Calculated properties

monoclinic HfO2, F–Zr defect pair (F(O)–Zr(Hf)), charge 0, spin 1/2, on the O site with 3 Hf at a mean 2.08 Å, about C1 symmetry, nucleus: Hf with 7 O at 2.03 to 2.25 Å, 3.37 Å from the atom with the most spin
functional: r2SCAN on HSE06 geometries
N↑ − N↓ in the atom's Voronoi cell: 0.028 electrons